Compound & Space group & Case & Method & Remark & Result \\
\hline
splitting of the Si–O linkage of Si(OSiH3)2(NH2)-OSiH3 (a molecular model of silicon oxynitride) by the F⁻ anion in aqueous media & - & 3 additional explicit water molecules, 1 M etchant, associative mechanism & ωB97M-V/SMD//B3LYP-D4 & this method missed its lab check & Gibbs free energy barrier at 25 °C (largest rise from the reactants or any preceding minimum) 71.8 kJ mol⁻¹; log10(k_Eyring/s⁻¹) per bond at 25 °C with 1 mol/L etchant 0.2; log_10 of the per-bond second-order Eyring rate constant (M⁻¹ s⁻¹) at 25 °C in the dilute limit 0.2 \\
Hf2Cd & I4/mmm & r2SCAN structure & LAK & - & G/A (ballistic) across (001) 0.322 ×10¹⁵ S/m²; G/A (ballistic) across (100) 0.364 ×10¹⁵ S/m²; G/A (ballistic) across (110) 0.407 ×10¹⁵ S/m²; G/A (ballistic) across (101) 0.366 ×10¹⁵ S/m²; G/A (ballistic) across (111) 0.407 ×10¹⁵ S/m² \\
melt-quenched amorphous InGaZnO4 (quench rate 270 K/ps) & - & Ga atom (bonded to 4 O; 3.56 Å from the defect) at interstitial H (charge -1; as a hydroxyl; nearest metals Zn at 2.4 Å, Zn at 2.5 Å, In at 2.7 Å, In at 2.8 Å and Ga at 3.2 Å) & HSE06 on r2SCAN geometries & such values missed their lab check; a learned potential made the glass; metals trap two of the electrons, and in HSE06 such forms are almost never as stable as charge +1 & gallium-71 quadrupolar coupling C_Q -20.5 MHz \\
one Fe atom on free-standing monolayer 1H-MoSe2 with one Mo vacancy & - & where it lands & r2SCAN+rVV10 & this method missed its lab check & vertical distance from the sheet midplane 0.00 Å \\
amorphous InGaZnO_x (In/Ga/Zn molar ratio 2/1/2) & - & O atom (bonded to 1 In, 1 Ga and 3 Zn at 1.86 to 2.49 Å), quenched structure 4, no defects & HSE06 on r2SCAN geometries & such values missed their lab check; a learned potential made the glass; the sign means little, as η is near 1 & nuclear quadrupole coupling constant C_Q of ¹⁷O 1.78 MHz \\
diffusion of the Co self-interstitial in bulk B20 CoSi & - & - & r2SCAN & this method missed its lab check; not relaxed in its magnetic state & diffusion barrier 1.40 eV \\
wurtzite AlN with Mg on 4.17% of the cation sites and Ge on 4.17% of the cation sites & - & stress-free, one quasi-random Al44Mg2Ge2N48 cell & HSE06 & this method missed its lab check & calculated band gap (counting any defect levels) 5.14 eV \\
amorphous HfO2 with 6.7 OH per 100 Å² of surface & - & reaction [C5H13O2Si]* + Ru(tmm)(CO)3 → [C5H13O2Si]Ru(tmm)(CO)2* + CO (Ru(tmm)(CO)3 = tricarbonyl(trimethylenemethane)ruthenium) at a full inhibitor layer of trimethoxy(propyl)silane (bound by Si(nPr)(OMe)3 + H* → SiC5H13O2* + CH4O; 2.5 per nm²), 1.19 nm² supercell & r2SCAN+rVV10 & one patch of a glass that a learned potential made & Ru–O distance between the reacting atoms in the transition state 2.74 Å; Ru–C distance between the reacting atoms in the transition state 2.77 Å \\
solid Hf(C5H5)2(Me)Cl & - & molecular crystal, space group P21/c, 4 formula units per primitive cell, hypothetical packing copied from the Zr analogue, an ordered model of a disordered crystal & r2SCAN+rVV10//rev-vdW-DF2 & the same calculation in rev-vdW-DF2 missed its lab check on differences between like compounds & static sublimation energy without vibrational contributions 106.9 kJ mol⁻¹; enthalpy of sublimation at 298 K, estimated as the static sublimation energy minus 2RT 101.9 kJ mol⁻¹ \\
polar o-phase of ZrO2 (space group Pca2_1) doped with Ta at 12.5% of cation sites and charge-balanced by vacancies on 3.12% of cation sites & - & cell and ions relaxed to zero stress, single Zr27Ta4O64 SQS cell, single-domain state, 1 along the long axis, 3 along P measured from the fluorite phase & r2SCAN & not checked against measurements & piezoelectric tensor component e33 -1.87 C m⁻²; piezoelectric tensor component e31 -2.37 C m⁻²; piezoelectric tensor component e32 -1.99 C m⁻²; piezoelectric tensor component e15 -0.30 C m⁻²; piezoelectric tensor component e24 0.90 C m⁻² \\
H_i in a-In-Ga-Zn-O (In:Ga:Zn = 10:1:1) & - & averaged over samples, Fermi level at E_C, chemical potential from ½H2 & HISS & a learned potential made the glass; the activation energy is too high, to judge by measurements & formation energy of the most stable site plus percolation barrier for migration, charge +1 0.22 eV \\
B4 Nb3 & Immm & - & optB88-vdW//rev-vdW-DF2 & not checked against measurements & enthalpy of formation at 298 K (harmonic approximation) -0.752 eV atom⁻¹ \\